{"formula": "hexagonal tantalum nitride (TaN)", "sg": "P-6m2", "case": "WC-type structure, in shear on (11-22) along [-1-123], other stresses relaxed", "xc": "DFT-r2SCAN", "deformation energy (1.4% strain in shear) [meV per atom]": 2.0, "deformation energy (3.5% strain in shear) [meV per atom]": 12.5, "deformation energy (7% strain in shear) [meV per atom]": 51.1, "deformation energy (10.5% strain in shear) [meV per atom]": 116.7, "deformation energy (14% strain in shear) [meV per atom]": 209.6, "deformation energy (17.5% strain in shear) [meV per atom]": 329.5}
{"formula": "cubic silicon (Si)", "sg": "Fd-3m", "case": "in shear on (001) along [100], other stresses relaxed", "xc": "DFT-r2SCAN", "deformation energy (1.4% strain in shear) [meV per atom]": 1.0, "deformation energy (3.5% strain in shear) [meV per atom]": 6.3, "deformation energy (7% strain in shear) [meV per atom]": 25.3, "deformation energy (10.5% strain in shear) [meV per atom]": 56.3, "deformation energy (14% strain in shear) [meV per atom]": 97.6, "deformation energy (17.5% strain in shear) [meV per atom]": 147.5}
{"formula": "cubic carbon (C)", "sg": "Fd-3m", "case": "in tension along [100], other stresses relaxed", "xc": "DFT-r2SCAN", "strain energy at 30% tensile strain [meV per atom]": 1327.2, "strain energy at 32.5% tensile strain [meV per atom]": 1516.2, "strain energy at 35% tensile strain [meV per atom]": 1710.3, "strain energy at 37.5% tensile strain [meV per atom]": 1908.1, "strain energy at 40% tensile strain [meV per atom]": 2107.7, "strain energy at 42.5% tensile strain [meV per atom]": 2306.5}
{"formula": "cubic gallium arsenide (GaAs)", "sg": "F-43m", "case": "in shear on (001) along [100], other stresses relaxed", "xc": "DFT-r2SCAN", "deformation energy (21% strain in shear) [meV per atom]": 178.6, "deformation energy (24.5% strain in shear) [meV per atom]": 235.9, "deformation energy (28% strain in shear) [meV per atom]": 296.7, "deformation energy (29.9% strain in shear) [meV per atom]": 330.8, "deformation energy (31.5% strain in shear) [meV per atom]": 359.4, "deformation energy (33.2% strain in shear) [meV per atom]": 390.8}
{"formula": "hexagonal gallium nitride (GaN)", "sg": "P63mc", "case": "wurtzite structure, in uniaxial strain normal to (0001), lateral lattice held", "xc": "DFT-r2SCAN", "strain energy at 15% tensile strain [meV per atom]": 237.3}
{"formula": "hexagonal silicon carbide (SiC)", "sg": "P63mc", "case": "4H polytype, in tension along [10-10], other stresses relaxed", "xc": "DFT-r2SCAN", "strain energy at 1% tensile strain [meV per atom]": 1.6, "strain energy at 2.5% tensile strain [meV per atom]": 9.8, "strain energy at 5% tensile strain [meV per atom]": 38.0, "strain energy at 7.5% tensile strain [meV per atom]": 82.8, "strain energy at 10% tensile strain [meV per atom]": 141.8, "strain energy at 12.5% tensile strain [meV per atom]": 212.3}
{"formula": "orthorhombic titanium disilicide (TiSi2)", "sg": "Fddd", "case": "C54 structure, axes b < a < c, in tension along [110], other stresses relaxed", "xc": "DFT-r2SCAN", "strain energy at 14% tensile strain [meV per atom]": 176.7, "strain energy at 14.6% tensile strain [meV per atom]": 188.1, "strain energy at 15% tensile strain [meV per atom]": 195.3, "strain energy at 15.3% tensile strain [meV per atom]": 201.3, "strain energy at 15.6% tensile strain [meV per atom]": 207.2, "strain energy at 16.2% tensile strain [meV per atom]": 218.9}
{"formula": "cubic nickel monoaluminide (NiAl)", "sg": "Pm-3m", "case": "in tension along [100], other stresses relaxed", "xc": "DFT-r2SCAN", "strain energy at 15% tensile strain [meV per atom]": 56.0, "strain energy at 17.5% tensile strain [meV per atom]": 72.0, "strain energy at 20% tensile strain [meV per atom]": 89.5, "strain energy at 22.5% tensile strain [meV per atom]": 108.8, "strain energy at 25% tensile strain [meV per atom]": 129.7, "strain energy at 27.5% tensile strain [meV per atom]": 153.6}
{"formula": "aluminum nitride (AlN)", "sg": "P63mc", "case": "ordered Si-for-N substitution (1 per 8 N sites), wurtzite structure, neutral Al8N7Si cell of symmetry P3m1, in tension along [0001], other stresses relaxed", "xc": "DFT-r2SCAN", "remark": "run without spin, though a magnetic state lies lower at the highest stress", "strain energy at 10.4% tensile strain [meV per atom]": 105.1, "strain energy at 10.7% tensile strain [meV per atom]": 110.8, "strain energy at 11% tensile strain [meV per atom]": 115.6}
{"formula": "cubic iridium (Ir)", "sg": "Fm-3m", "case": "in shear on (111) along [-1-12], other stresses relaxed", "xc": "DFT-r2SCAN", "remark": "past the first instability in r2SCAN", "deformation energy (17.5% strain in shear) [meV per atom]": 275.0, "deformation energy (19.1% strain in shear) [meV per atom]": 318.2, "deformation energy (21% strain in shear) [meV per atom]": 368.8, "deformation energy (24.5% strain in shear) [meV per atom]": 460.3}
{"formula": "indium phosphide (InP)", "sg": "F-43m", "case": "ordered C-for-P substitution (1 per 8 P sites), neutral In8P7C cell of symmetry F-43m, in tension along [111], other stresses relaxed", "xc": "DFT-r2SCAN", "strain energy at 1% tensile strain [meV per atom]": 0.8, "strain energy at 2.5% tensile strain [meV per atom]": 4.7, "strain energy at 5% tensile strain [meV per atom]": 18.6, "strain energy at 7.5% tensile strain [meV per atom]": 41.6, "strain energy at 10% tensile strain [meV per atom]": 73.0, "strain energy at 12.5% tensile strain [meV per atom]": 111.5}
{"formula": "cubic germanium (Ge)", "sg": "Fd-3m", "case": "in compression along [111], other stresses relaxed", "xc": "DFT-r2SCAN", "E_strain at 20% compressive strain [meV per atom]": 429.3}
{"formula": "tetragonal tungsten disilicide (WSi2)", "sg": "I4/mmm", "case": "C11b structure, in compression along [001], other stresses relaxed", "xc": "DFT-r2SCAN", "remark": "past the first instability in r2SCAN", "E_strain at 18% compressive strain [meV per atom]": 1225.7, "E_strain at 20% compressive strain [meV per atom]": 1576.6, "E_strain at 22% compressive strain [meV per atom]": 2004.4, "E_strain at 24% compressive strain [meV per atom]": 2521.4, "E_strain at 26% compressive strain [meV per atom]": 3146.1, "E_strain at 28% compressive strain [meV per atom]": 3894.3}
{"formula": "Ag", "sg": "Fm-3m", "case": "in shear on (001) along [100], other stresses relaxed", "xc": "DFT-r2SCAN", "deformation energy (1.4% strain in shear) [meV per atom]": 0.4, "deformation energy (3.5% strain in shear) [meV per atom]": 2.7, "deformation energy (7% strain in shear) [meV per atom]": 10.5, "deformation energy (8.8% strain in shear) [meV per atom]": 15.6, "deformation energy (10.5% strain in shear) [meV per atom]": 21.0, "deformation energy (11.4% strain in shear) [meV per atom]": 23.6}
{"formula": "trigonal silica (SiO2)", "sg": "P3121", "case": "α-quartz structure, in shear on (01-11) along [2-1-10], other stresses relaxed", "xc": "DFT-r2SCAN", "remark": "the indices depend on the axes' setting, which may be turned 180° about c from the usual one", "deformation energy (1.4% strain in shear) [meV per atom]": 0.2, "deformation energy (3.5% strain in shear) [meV per atom]": 1.4, "deformation energy (7% strain in shear) [meV per atom]": 5.7, "deformation energy (10.5% strain in shear) [meV per atom]": 13.6, "deformation energy (14% strain in shear) [meV per atom]": 25.8, "deformation energy (17.5% strain in shear) [meV per atom]": 43.8}
{"formula": "cubic ruthenium aluminide (RuAl)", "sg": "Pm-3m", "case": "in compression along [111], other stresses relaxed", "xc": "DFT-r2SCAN", "remark": "past the first instability in r2SCAN", "E_strain at 24% compressive strain [meV per atom]": 1862.2, "E_strain at 26% compressive strain [meV per atom]": 2352.7, "E_strain at 28% compressive strain [meV per atom]": 2951.7, "E_strain at 30% compressive strain [meV per atom]": 3684.7}
{"formula": "Rh", "sg": "Fm-3m", "case": "in compression along [100], other stresses relaxed", "xc": "DFT-r2SCAN", "remark": "past the first instability in r2SCAN", "E_strain at 12% compressive strain [meV per atom]": 200.4, "E_strain at 13% compressive strain [meV per atom]": 230.7, "E_strain at 14% compressive strain [meV per atom]": 260.7}
{"formula": "hexagonal silicon nitride (Si3N4)", "sg": "P63/m", "case": "β-Si3N4-type structure, in tension along [10-11], other stresses relaxed", "xc": "DFT-r2SCAN", "strain energy at 26.2% tensile strain [meV per atom]": 630.1, "strain energy at 27.5% tensile strain [meV per atom]": 674.6}
{"formula": "cubic tungsten (W)", "sg": "Im-3m", "case": "in shear on (112) along [-1-11], other stresses relaxed", "xc": "DFT-r2SCAN", "deformation energy (1.4% strain in shear) [meV per atom]": 1.7, "deformation energy (3.5% strain in shear) [meV per atom]": 10.3, "deformation energy (7% strain in shear) [meV per atom]": 39.8, "deformation energy (10.5% strain in shear) [meV per atom]": 85.8, "deformation energy (14% strain in shear) [meV per atom]": 144.5, "deformation energy (17.5% strain in shear) [meV per atom]": 210.3}
{"formula": "tetragonal barium titanate (BaTiO3)", "sg": "P4mm", "case": "tetragonal perovskite structure, in tension along [110], other stresses relaxed", "xc": "DFT-r2SCAN", "remark": "in r2SCAN the structure is unstable, or nearly so, even before it's strained", "strain energy at 30% tensile strain [meV per atom]": 654.1, "strain energy at 32.5% tensile strain [meV per atom]": 743.6, "strain energy at 35% tensile strain [meV per atom]": 835.3, "strain energy at 37.5% tensile strain [meV per atom]": 928.8, "strain energy at 40% tensile strain [meV per atom]": 1024.0, "strain energy at 42.5% tensile strain [meV per atom]": 1120.2}
{"formula": "rhombohedral alumina (Al2O3)", "sg": "R-3c", "case": "corundum-type structure, in tension along [0001], other stresses relaxed", "xc": "DFT-r2SCAN", "remark": "past the first instability in r2SCAN", "strain energy at 15% tensile strain [meV per atom]": 249.0, "strain energy at 17.5% tensile strain [meV per atom]": 329.7, "strain energy at 20% tensile strain [meV per atom]": 415.6, "strain energy at 21.2% tensile strain [meV per atom]": 458.5, "strain energy at 22.5% tensile strain [meV per atom]": 499.8}
{"formula": "cubic cobalt disilicide (CoSi2)", "sg": "Fm-3m", "case": "fluorite-type structure, in tension along [100], other stresses relaxed", "xc": "DFT-r2SCAN", "remark": "run without spin, though a magnetic state lies lower at the highest stress; past the first instability in r2SCAN", "strain energy at 60% tensile strain [meV per atom]": 1076.1, "strain energy at 62.5% tensile strain [meV per atom]": 1142.7, "strain energy at 65% tensile strain [meV per atom]": 1208.5}
{"formula": "MgO", "sg": "Fm-3m", "case": "in tension along [100], other stresses relaxed", "xc": "DFT-r2SCAN", "remark": "past the first instability in r2SCAN", "strain energy at 12.5% tensile strain [meV per atom]": 73.7, "strain energy at 15% tensile strain [meV per atom]": 96.5, "strain energy at 17.5% tensile strain [meV per atom]": 119.7, "strain energy at 20% tensile strain [meV per atom]": 142.8, "strain energy at 22.5% tensile strain [meV per atom]": 165.5}
{"formula": "MoSi2", "sg": "I4/mmm", "case": "C11b structure, in uniaxial strain normal to (001), lateral lattice held", "xc": "DFT-r2SCAN", "strain energy at 1.2% tensile strain [meV per atom]": 3.1, "strain energy at 3% tensile strain [meV per atom]": 18.5, "strain energy at 6% tensile strain [meV per atom]": 67.5, "strain energy at 9% tensile strain [meV per atom]": 138.1}
{"formula": "cubic cadmium telluride (CdTe)", "sg": "F-43m", "case": "in shear on (111) along [1-10], other stresses relaxed", "xc": "DFT-r2SCAN", "deformation energy (21% strain in shear) [meV per atom]": 46.5, "deformation energy (24.5% strain in shear) [meV per atom]": 61.5, "deformation energy (28% strain in shear) [meV per atom]": 77.6, "deformation energy (31.5% strain in shear) [meV per atom]": 94.6, "deformation energy (35% strain in shear) [meV per atom]": 112.1, "deformation energy (38.5% strain in shear) [meV per atom]": 129.6}
{"formula": "rhombohedral lithium niobate (LiNbO3)", "sg": "R3c", "case": "LiNbO3-type structure, in compression along [10-10], other stresses relaxed", "xc": "DFT-r2SCAN", "E_strain at 12% compressive strain [meV per atom]": 107.3, "E_strain at 14% compressive strain [meV per atom]": 150.1, "E_strain at 16% compressive strain [meV per atom]": 201.5}
{"formula": "hexagonal zinc oxide (ZnO)", "sg": "P63mc", "case": "wurtzite structure, in shear on (10-10) along [0001], other stresses relaxed", "xc": "DFT-r2SCAN", "deformation energy (21% strain in shear) [meV per atom]": 62.3, "deformation energy (24.5% strain in shear) [meV per atom]": 84.8, "deformation energy (28% strain in shear) [meV per atom]": 110.1}
{"formula": "hexagonal ruthenium (Ru)", "sg": "P63/mmc", "case": "in tension along [0001], other stresses relaxed", "xc": "DFT-r2SCAN", "remark": "past the first instability in r2SCAN", "strain energy at 7.5% tensile strain [meV per atom]": 119.6, "strain energy at 10% tensile strain [meV per atom]": 201.2, "strain energy at 12.5% tensile strain [meV per atom]": 296.4, "strain energy at 15% tensile strain [meV per atom]": 399.9, "strain energy at 17.5% tensile strain [meV per atom]": 506.0, "strain energy at 20% tensile strain [meV per atom]": 610.6}